* amorphous In-Ga oxide (In:Ga = 2:1), Ga atom (bonded to 5 O; 2.50 Å from the defect) at interstitial H (charge -1; as a hydroxyl; nearest metals In at 2.5 Å, Ga at 2.5 Å, In at 2.6 Å, In at 2.6 Å and In at 2.9 Å): LAK on r2SCAN geometries (remark: such values missed their lab check; a learned potential made the glass; it may ionize in a larger cell; metals trap two of the electrons, and in HSE06 such forms are almost never as stable as charge +1; includes a lasting rearrangement of the glass) ⁷¹Ga C_Q 20.3 MHz
* gas-phase dissociative ionization e⁻ + ZnMe(OPh) → ZnMe⁺ + OPh + 2 e⁻: ωB97M-V//ωB97X-D3(BJ) (remark: not checked against measurements) Eth (thermochemical, 0 K) 10.42 eV
* amorphous SiO2 surface with an OH density of 4.1 nm⁻², etch step (*O)SiF3 + H2O(g) → *OH + SiF3(OH)(g) (H2O breaking the last Si-O back bond; once the site has reacted with 2 HF), reactant-state bonds at one Si centre: r(Si–F) = 1.57/1.57/1.57 Å, r(Si–O) = 1.59 Å, cell area = 1.45 nm²: transition-state theory on ωB97M-V//r2SCAN+rVV10 with a CCSD(T) cluster correction (remark: r2SCAN+rVV10 missed its lab check on barriers; one patch of a glass that a learned potential made; one site of one small amorphous model; the surface is metastable, as it has a lower form) log10 of the rate of passing over the activation barrier in s⁻¹ per available site, gas reactant at 1 Torr, 250 °C -7.2, log10 of the rate of passing over the activation barrier in s⁻¹ per available site, gas reactant at 1 Torr, 600 °C -3.8, log10 k_ads→TS (s⁻¹) at 25 °C, adsorbed state as reactant -14.9, log10 k_ads→TS (s⁻¹) at 250 °C, adsorbed state as reactant -3.4, log10 k_ads→TS (s⁻¹) at 600 °C, adsorbed state as reactant 2.6
* β-Si3N4(0001) with 6.0 × 10¹⁴ cm⁻² OH and 6.0 × 10¹⁴ cm⁻² NH, reaction O-H* + Mo(NtBu)2(NMe2)2 → O-Mo(NtBu)2(NMe2)* + HNMe2 (Mo(NtBu)2(NMe2)2 = bis(tert-butylimido)bis(dimethylamido)molybdenum), 1.50 nm² supercell, gas pressure 10 Pa: transition-state theory on rev-vdW-DF2//r2SCAN+rVV10 (remark: this method missed its lab check on sticking probabilities; a lower path may exist; the saddle may be that of another motion; the slab has a lower form) Arrhenius activation energy of the surface reaction starting from the adsorbed state at 250 °C 0.10 eV, log10 of the first-order rate constant for reaction of the adsorbed species, in s⁻¹, at 250 °C 10.8, log10 of the back-reaction rate constant in s⁻¹ at 250 °C 10.4, log10 γ (γ = reaction probability per collision) at 250 °C -0.9
* bare Ru(0001) slab, HfCl4 adsorbed, 1.01 nm² periodic slab model: transition-state theory on rev-vdW-DF2//r2SCAN+rVV10 (remark: this method missed its lab check on desorption) Arrhenius activation energy for molecular desorption (250 °C) 2.29 eV, log10 of the rate constant for non-dissociative desorption in s⁻¹ at 150 °C -10.2, log10 of the rate constant for non-dissociative desorption in s⁻¹ at 250 °C -5.0, log10 of the rate constant for non-dissociative desorption in s⁻¹ at 350 °C -1.4, log10 of the rate constant for non-dissociative desorption in s⁻¹ at 450 °C 1.1
* H3PO4-aided Si-O hydrolysis step in the aqueous etching of borosilicate glass (cluster model Si(OH)3-OB(OH)2), 3 additional explicit water molecules, 1 M etchant, associative pathway, not the lowest path found: PBE0-D3(BJ)/SMD//B3LYP-D4 (remark: this method missed its lab check) Gibbs energy of activation at 25 °C taken as the largest increase from the reactants or any preceding minimum 71.4 kJ/mol
* interstitial O impurity at the asymmetric Σ75 grain boundary (3 -4 0)/(2 -11 10) of bcc Mo, misorientation angle 52.2°, site at rank 2 of 142 in descending stability according to a machine-learned interatomic potential, solute atoms per area 0.67 nm⁻²: RPBE (remark: not checked against measurements) solute energy relative to that at its most favourable site in bulk Mo (negative values indicate a segregation tendency) -2.46 eV
* gas-phase reaction Ti(OMe)4 + HF → TiF(OMe)3 + MeOH: r2SCAN-D4//PBE0-D3(BJ) (remark: not checked against measurements; the reactants first form a complex; the barrier from the reactants' complex may be much higher) apparent enthalpy barrier of the single step at 298 K, relative to infinitely separated reactants -42.0 kJ/mol
* Si(111) with every top Si atom bearing a single H, etch step (*Si)2SiH2 + H(g) → (*Si)SiH3 + *Si• (H• breaking the Si-Si back bond; once the site has reacted with 1 H2), in-plane supercell area: 1.15 nm2: rev-vdW-DF2//r2SCAN+rVV10 (remark: not checked against measurements) energy of the product relative to the separated reactants -1.36 eV
* polar Pca2₁ phase of HfO2 with 18.8 cat.% Fe and compensating vacancies on 4.69% of O sites, zero stress, single Hf26Fe6O61 SQS cell, homogeneous polarization switching with polar and spacer layers interchanged: r2SCAN+rVV10 (remark: this method missed its lab check; an electronic state is unsure; real films switch at far lower fields) intrinsic coercive field from max. dE/dP along the path, forward switching 7.9 MV/cm, intrinsic Ec from the steepest slope of the path (backward) 5.5 MV/cm
* reaction CH3N(a) → CH3(a) + N(a) on IrSi(011), Si termination, b < a < c axis convention: RPBE//rev-vdW-DF2 forward barrier Ea,fwd, referenced to the adsorbed reactant 2.13 eV
* OH-covered m-ZrO2(-111) with 4.5 nm⁻² bridge-bonded OH, after one-for-one Br-for-OH exchange of 0.8 OH nm⁻², reaction OH(surface) + HBr(g) → Br(surface) + H2O(g), in-plane supercell area: 1.33 nm2: RPBE//r2SCAN+rVV10 (remark: not checked against measurements) coverage-averaged reaction energy, 0 → this coverage -0.62 eV
* antimonselite (Sb2Se3), antimony-site gallium, Wyckoff 4c, CN = 5 (Se), d_avg = 2.84 Å: DFT-HSE06 (remark: a further charge may be stable; a charge may not be stable) maximum stable charge state 0.00 e
* 4H-SiC (P6_3mc), carbon-site boron, 4H polytype, -1 charge state, C site with 4 Si neighbors at 1.89 Å: DFT-r2SCAN (remark: such values missed their lab check; the frozen core may make Si's shifts 10 to 20% too large) initial-state EB(defective) − EB(pristine) for Si 2p, averaged over 4 atoms 1.9 Å from the defect center -1.09 eV
* single gold adatom on suspended monolayer SnS2 (1T polytype) without defects: rev-vdW-DF2 on r2SCAN+rVV10 geometries (remark: not checked against measurements) penetration barrier through the sheet from the landing site 2.23 eV
* wurtzite GaN (P63mc), Nb on Ga's site, net spin 1 μB at charge +1 and 2 μB at charge 0: DFT-r2SCAN (remark: one charge would lose its carrier to a band; such energies were too low in their lab check) vertical optical transition energy for electron ionization at q = 0 0.44 eV, vertical emission energy for recombination of a valence band hole with the defect in charge state 0 1.92 eV
* amorphous MoO3 with 4.1 OH/nm² (model of the native oxide on Mo), reaction Hf(NMe2)4 → Hf(NMe2)3* + NMe2* (Hf(NMe2)4 = tetrakis(dimethylamido)hafnium) at a full inhibitor layer of acetic acid (bound by AcOH + OH* → C2H3O2* + H2O; 4.1 per nm²), 1.46 nm² supercell, gas pressure 10 Pa: transition-state theory on r2SCAN+rVV10 (remark: not checked against measurements; a lower path may exist; a structure isn't fully relaxed; from a constrained structure, not a true saddle; includes a rearrangement of the surface; one patch of a glass that a learned potential made; other bonds change too; the product can fall back, so it assumes a further step that takes 1 s; the reference layer relaxed to a lower form; with estimated vibrations) log10(net TOF / s⁻¹) at 150 °C, without competing reactions -4.4, log10(net TOF / s⁻¹) at 250 °C, without competing reactions -4.6, log10(net TOF / s⁻¹) at 350 °C, without competing reactions -6.4
* amorphous InGaZnO4 of low density (5.53 g/cm³), O atom (bonded to 2 In and 2 Zn; 3.98 Å from the defect) at an O vacancy holding one H (charge -1; as H on metal; the missing O was bonded to 3 In and 1 Ga; nearest metals Ga at 2.0 Å, In at 2.2 Å, In at 2.3 Å, In at 2.7 Å and In at 3.0 Å): LAK on r2SCAN geometries (remark: such values missed their lab check; a learned potential made the glass; metals trap two of the electrons, and in HSE06 such forms are almost never as stable as charge +1) ¹⁷O QCC (C_Q) -3.25 MHz
* wurtzite-type AlN with indium substituted on 16.7% of the cation sites, zero external stress, single Al40In8N48 SQS cell, concerted ferroelectric switching via layered hexagonal geometry: DFT (LDA) (remark: not checked against measurements) polarization switching barrier 283.1 meV per formula unit, ΔE between final and initial polarization states, E_final − E_initial, with dopants kept on their original sites 0.2 meV per formula unit, Psp (half the switching charge along c) 132.1 μC/cm²
* V_O in amorphous In-Zn-O (In:Zn = 2:1 at. ratio), number of atoms: 168, sample index: 8: HISS (remark: a learned potential made the glass; not checked against measurements) depth of the thermodynamic transition level ε(+2/0) below the CBM, using the most stable site for each charge -0.33 eV
* amorphous In2O3, In atom (bonded to 5 O; 2.65 Å from the defect) at interstitial H (charge +1; as a hydroxyl; nearest metals In at 2.6 Å, In at 2.6 Å, In at 2.7 Å, In at 3.1 Å and In at 3.3 Å): HSE06 on r2SCAN geometries (remark: such values missed their lab check, which had only other elements; a learned potential made the glass) nuclear quadrupole interaction constant C_Q(¹¹⁵In) -361 MHz
* freestanding (101)-oriented tetragonal HfO2 (P42/nmc) thin film with a thickness of 2 cation layers, 3.6 x 3.6 x 5.2 Å reference cell for hkl, uncovered surfaces: one-shot HSE06 on r2SCAN+rVV10 orbitals and geometries (remark: this method missed its lab check; the k-mesh can miss a band edge) E_vac − E_VBM(bulk) averaged over both surfaces 8.44 eV
* detachment of acac from BH2 in BH2OC(CH3)(CHC(CH3)(O))* on Rh(111), with both fragments remaining adsorbed, acac: acetylacetonate: harmonic transition-state theory on RPBE//rev-vdW-DF2 log10 of the backward rate constant in site⁻¹ s⁻¹ at 300 °C and unit coverages 7.2, reactive sticking coefficient at 300 °C (log10) -12.9
* polar orthorhombic (Pca21) Hf0.5Zr0.5O2 with Ce on 9.38% of the cation sites, stress-free, one quasi-random Zr15Hf14Ce3O64 cell, lowest unconstrained path found for polarization reversal in 32 formula units: r2SCAN+rVV10 (remark: the saddle is unconfirmed) cell volume per cation at the saddle point 34.24 Å³, calculated band-gap energy (at the transition state) 2.5 eV